With r²SCAN+rVV10, we obtain for Vac_{Te}^0 in La2BaTe4 (space group No. 62) (4c site (0.49, 0.25, 0.22), under Te-rich conditions) a formation energy of 3.6 eV. With r²SCAN+rVV10, we obtain for Vac_{Te}^0 in Ga2SiTe (space group No. 122) (Te-rich growth conditions) a formation energy of 3.4 eV.